## Sc2Mn3Cu9Sb7 (P-6)
DFT (r2SCAN) results
formation enthalpy: -0.15 eV/atom

## rhombohedral TiV$_{7}$ (R-3m, no. 166)
the RPA on formation and cohesion (on r2SCAN's orbitals) results
remark: from hcp Ti
formation energy from exact exchange plus RPA correlation (EXX+RPA): 0.05 eV/atom